First-principles data

| Compound | Space group | System | Functional | Remark | Result |
|---|---|---|---|---|---|
| RbKCdO2 | I4mm | -3% biaxial strain in the (001) plane | PBEsol | - | harmonic mean of the directional hole effective masses 1.846 mₑ; median optical transition energy 5.517 eV; total energy per atom referenced to zero strain 6.010 meV atom⁻¹; average in-plane stress (tensile positive) -1.351 GPa |
| Mg3Y3Hg3TlIn2 | Imm2, orthorhombic | under +0.75% shear between [010] and [001] | N12 | - | N(E) within ~0.4 eV of E_F 0.336 states/eV per atom |
| BNH5Br | Cmc2_1, orthorhombic | - | LDA | - | volume per atom 9 Å3/atom |
| Y4P3Bi | Cmmm, orthorhombic | - | HSE06 | - | N(E) within ~0.2 eV of E_F 0.064 states/eV per atom |
| Cu4Ge2Se3S3 | Pmm2, orthorhombic | Pmm2 ordering, 56% unlike pairs | SCAN | doubtful: it includes the strain energy of another functional's geometry | formation enthalpy -0.3 eV per atom |
| Ge5Si8C | R3m, rhombohedral | -3% (0001) biaxial strain | MACE-MPA-0 (machine-learned potential) | - | total energy per atom referenced to zero strain 20.53 meV atom⁻¹; average in-plane stress (tensile positive) -5.582 GPa |
| Co-Pt-Ni compound Co2Pt3Ni2 | I4mm, tetragonal | +1.2% axial strain in the [110] direction | r²SCAN | doubtful: the cells may be in different spin or electronic states, so their differences needn't come from the stated change | volume per atom 13 Å3/atom |
| K2CN2 | I4/mmm | - | PBEsol+D3 | - | volume per atom 23 Å3/atom |
| magnesium zinc mercury telluride Mg2ZnHgTe4 | Aem2, orthorhombic | - | HSE06 | - | mass per unit volume 5.214 g/cm^3; ⟨d_NN⟩ 2.734 Å; cell length a 9.057 Å; b-axis length 9.027 Å; unit cell dimension c 12.85 Å |
| ordered Si0.2Ge0.8 | R-3m, rhombohedral | +1% (11-20) biaxial strain | r²SCAN | - | volume per atom 23 Å3/atom |
| Ag-Sn compound Ag2Sn5 | C2/m, monoclinic | - | r²SCAN | - | formation enthalpy 0.2 eV per atom |
| magnesium mercury sulfide MgHg2S3 | Cc, monoclinic | - | HSE06 | - | mass per unit volume 5.826 g/cm^3; ⟨d_NN⟩ 2.489 Å; cell length a 7.137 Å; b-axis length 12.36 Å; unit cell dimension c 7.159 Å; conventional unit cell angle β 109.6 deg |
| BeCu2GeS4 | I-4 | - | SOGGA | - | CBM effective mass 0.38 mₑ |
| sodium carbide NaC | Fm-3m, cubic | - | PBEsol | - | computed bandgap energy 0.0 eV |
| chromium titanium niobium nitride Cr2TiNbN4 | P2/m, monoclinic | 120-degree spiral spin configuration | PBEsol | - | net spin moment 0.0 μB/atom |
| Ni3In | Pm-3m | +3.6% shear strain between [110] and [001] | HISS | - | net spin moment 0.6 μB/atom |
| zirconium ruthenium silicide Zr4RuSi4 | C2/m, monoclinic | under +2.4% shear between [010] and [001] | PET-OMat-S (machine-learned potential) | - | total energy per atom referenced to zero strain 4.110 meV atom⁻¹; shear stress τ 3.167 GPa |
| zinc indium selenide Zn3In2Se6 | R3, rhombohedral | - | HSE06 | - | CBM effective mass 0.15 mₑ |
| W-Co-Cu-Al compound W2CoCuAl4 | R-3m, rhombohedral | lattice fixed to that of Ti2CoCuAl4 | PBEsol | - | computed bandgap energy 0.0 eV |
| 2H-NbSe2 | - | +1% axial strain in the [11-20] direction | vdW-DF3-opt1 | - | N(E) within ~0.2 eV of E_F 0.968 states/eV per atom; total energy per atom referenced to zero strain 0.779 meV atom⁻¹; tension-positive uniaxial stress 1.189 GPa |
| Os-Pt compound Os4Pt5 | I4/mmm, tetragonal | - | TM | - | volume per atom 15 Å3/atom |
| BAl2Sb2As | P3m1 | - | SevenNet-0 (machine-learned potential) | - | volume per atom 24 Å3/atom |
| niobium molybdenum tin sulfide NbMoSn2S8 | C2/m, monoclinic | - | AM05 | - | N(E) within ~0.4 eV of E_F 0.463 states/eV per atom |
| SrNiSO6 | P312 | -0.5% biaxial strain in the (0001) plane | PBEsol | - | volume per atom 11 Å3/atom |
| zinc tin oxide ZnSnO3 | Amm2, orthorhombic | - | PBEsol | doubtful | harmonic mean of the directional hole effective masses 1.423 mₑ |
| MgPbP2 | I-42d | +0.8% uniaxial strain along [001] | HSE06 | - | volume per atom 26 Å3/atom |
| Co-Ag-Sn compound Co3AgSn3 | Cm, monoclinic | - | AM05 | doubtful: it includes the strain energy of another functional's geometry | formation enthalpy 0.2 eV per atom |
| lead tin copper selenide PbSnCuSe3 | P2_1/m, monoclinic | - | PET-OMat-S (machine-learned potential) | without LO-TO splitting | highest optical phonon frequency at Γ 213 cm-1 |
| Ca2LaYGa4Si4 | C2/m, monoclinic | - | MACE-MPA-0 (machine-learned potential) | - | polycrystalline shear modulus in the Voigt-Reuss-Hill approximation 41.99 GPa; VRH Young's modulus 103.3 GPa; Poisson's ratio (Hill) 0.230; polycrystalline longitudinal sound velocity 5.167 km/s; v_t (polycrystal) 3.062 km/s; θ_D^el 362.5 K |
| Y-Zr-Rh compound Y2Zr2Rh3 | R-3m, rhombohedral | (0001) biaxial strain, ε_∥ = +1%, ε_⊥ = 0 | PBEsol | - | N(E) within ~0.2 eV of E_F 0.693 states/eV per atom; total energy per atom referenced to zero strain 2.965 meV atom⁻¹; average in-plane stress (tensile positive) 2.340 GPa |
| magnesium scandium oxide Mg2Sc6O | Fm-3m, cubic | -3.6% (001) biaxial strain | HSE06 | - | N(E) within ~0.2 eV of E_F 0.718 states/eV per atom; total energy per atom referenced to zero strain 20.41 meV atom⁻¹; average in-plane stress (tensile positive) -4.659 GPa |
| OBr2 | I4_1/amd, tetragonal | under an applied pressure of 0.5 GPa | r2SCAN+D3(BJ) | - | volume per atom 23 Å3/atom |